1. SrZnOTe (space group R3m): r2SCAN meta-GGA volume per atom 23 Å³ per atom
2. SrGa2SnO6 (space group R-3): HSE06 hybrid DFT formation energy -2.1 eV atom⁻¹
3. ZnGeP2S6 (space group R3): r2SCAN meta-GGA volume per atom 22 Å³ per atom
4. Y2BiPo (space group R-3m): r2SCAN meta-GGA r2SCAN electron-phonon resistivity at 300 K in the lowest-resistivity direction 29.31 uOhm cm, resistivity ratio of the least conductive to the most conductive direction at the r2SCAN level 1.19, electrical resistivity due to phonon scattering at 77 K, calculated with Ziman's formula and the r2SCAN functional 6.20 uOhm cm, temperature coefficient of the phonon-limited resistivity at 300 K in r2SCAN 0.346 % per K, electron mean free time in the Drude model at 300 K 9.8 fs, r2SCAN plasma frequency 4.02 eV
5. NaInGeTe4 (space group I-4): HSE06 hybrid DFT calculated bandgap 1.6 eV
6. defect chalcopyrite ZnGa2S4 (space group #82), temperature: 300, bands: hse06, carriers: holes, doping: 19: r2SCAN's bands fitted to HSE06's (with spin-orbit coupling) energy gap Eg of the band structure used, at the HSE06+SOC level 3.47 eV
7. Nb2Sn (space group #63): r2SCAN meta-GGA formation energy 0.0 eV atom⁻¹
8. Sr2ZnAs2 (space group Ibam): r2SCAN+rVV10 calculated density 4.88 g cm⁻³, cohesion energy 3.50 eV atom⁻¹
9. CsPt4Ge4 (space group I4/m): r2SCAN meta-GGA spectral bandwidth of optical hyperbolicity 0.00 eV, C* value in CIELAB colour space 1, L* 75, CIELAB a* -1, b* 1, minimum plasma frequency over polarization directions 2.65 eV
10. KLiBe2F6 (space group I41/a): r2SCAN, of the electrons alone, at long wavelengths index of refraction 1.334, double refraction 0.004
11. MgAs (space group #216): r2SCAN+rVV10 (remark: the magnetic order is undecided) maximum atomic magnetic moment μ_max 0.21 Bohr magnetons, magnetization 0.09 T, magnitude of the spin polarisation of the Fermi-level density of states 1 %, energy of the lowest non-ferromagnetic order relative to the ferromagnetic state 1 meV per magnetic atom
12. Li5Mg2N3 (space group #160): HSE06 hybrid DFT calculated minimum direct energy gap 2.09 eV
13. BaNH (space group #129): r2SCAN+rVV10 calculated bandgap 1.7 eV
14. NbOI2 (space group #2): r2SCAN+rVV10 low-frequency dielectric constant 16
15. MgPdIn (space group #216), wavelength: 633, thickness: 10: PBEsol, for the best-conducting or the mean polarisation (remark: above a zero of ε1 at 3.01 eV that is too damped to count) first plasmon energy Ep (best-conducting or mean polarisation) 6.79 eV
16. Tl-1212 TlBa2YCu2O7: r2SCAN+rVV10 volume per atom 14 Å³ per atom
17. Sm2OSeF2 (space group #176): r2SCAN meta-GGA formation energy -3.7 eV atom⁻¹
18. SbSeBr (space group #62): r2SCAN meta-GGA electron effective mass m* 0.44 m_e
19. MgGeTe2 (space group #166): r2SCAN+rVV10 calculated density 5.52 g cm⁻³, cohesion energy 3.19 eV atom⁻¹
20. Sr2ScO3Cl (space group #107): r2SCAN meta-GGA volume per atom 18 Å³ per atom
21. TlBiF4 (space group #123): HSE06 hybrid DFT calculated bandgap 4.6 eV
22. Li3(N3)Cl2 (space group C2/m): r2SCAN meta-GGA net magnetization 0.0 μB per atom
23. Ba6ZnSn3Nb2O18 (space group #139): r2SCAN meta-GGA volume per atom 14 Å³ per atom
24. BeRh2O4 (space group Pnma), temperature: 300, grain: 20, mass of: Be, mass: 24.3: Boltzmann equation in r2SCAN, with Be's mass set to 24.3 κl,avg (300 K, BTE, r2SCAN, mass of one element modified) 66.20 W/m-K, maximum directional κL at 300 K from the r2SCAN phonon Boltzmann transport equation with one element's mass modified 71.18 W/m-K, lattice thermal conductivity along the least conductive direction at 300 K (BTE, r2SCAN, one element's atomic mass modified) 60.72 W/m-K, ratio of κph along the most conductive direction to that along the least conductive at 300 K with one element assigned a different mass (Boltzmann transport, r²SCAN meta-GGA) 1.17, orientationally averaged lattice thermal conductivity κl at 300 K with monoisotopic elements and mass substitution on one species (Peierls–Boltzmann equation, r2SCAN) 66.45 W/m-K, average frequency-normalised phonon broadening at 300 K from Boltzmann transport in r2SCAN with a modified mass for one element 0.4 %
25. KHg2 (space group #74): DFT (PBEsol) logarithmic average phonon frequency ω_log 4.1 meV, intrinsic London penetration depth 60 nm, intrinsic coherence length ξ0 279 nm, superconducting gap variation over the Fermi surface 82 %, λep⟨(ħω)²⟩ 23 meV²
26. Ba2Pb (space group Pnma), temperature: 300: Boltzmann equation in PET-MAD, on a structure that the potential relaxed and DFT didn't average lattice thermal conductivity at 300 K from the Boltzmann transport equation with a machine-learned potential 0.74 W/m-K, largest principal value of the lattice thermal conductivity tensor at 300 K (machine learning interatomic potential, phonon BTE) 0.78 W/m-K, LTC in the most thermally resistive direction at 300 K from the phonon Boltzmann equation with MLIP force constants 0.69 W/m-K, lattice thermal conductivity anisotropy ratio κ_max/κ_min at 300 K (BTE, machine-learned potential) 1.13, orientation-averaged phonon thermal conductivity at 300 K excluding phonon-isotope scattering (BTE with MLIP force constants) 0.74 W/m-K, MLIP-BTE average phonon linewidth normalized by frequency at 300 K 2.1 %
27. Ta5Ga3 (space group I4/mcm): a learned potential, Reuss's bound at 300 K, on a structure that the potential relaxed and DFT didn't Reuss bulk modulus at 300 K from a machine-learning interatomic potential 183.4 GPa
28. Zr3VBe3Si3 (space group #38): r2SCAN meta-GGA (remark: the magnetic order is undecided) maximum atomic magnetic moment μ_max 0.86 Bohr magnetons, magnetization 0.05 T, magnitude of the spin polarisation of the Fermi-level density of states 26 %, energy of the lowest non-ferromagnetic order relative to the ferromagnetic state -1.7 meV per magnetic atom
29. IrIBr2 (space group C2/m): r2SCAN+rVV10 calculated bandgap 1.4 eV
30. BaSrBi (space group #139), pair: Ba Sr: PET-MAD, in a cluster expansion on structures that the potential relaxed and DFT didn't (remark: or higher) complete disordering temperature (MLIP-based cluster expansion) 4000 K
31. Ho2ZnTiO6 (space group #14): r2SCAN meta-GGA calculated density 7.97 g cm⁻³, energy relative to competing phases 21 meV/atom
32. Y2InAl (space group #225): r2SCAN meta-GGA calculated density 5.31 g cm⁻³, energy relative to competing phases 84 meV/atom, cohesion energy 4.06 eV atom⁻¹, electronic density of states at the Fermi level N(EF) 0.41 per eV per atom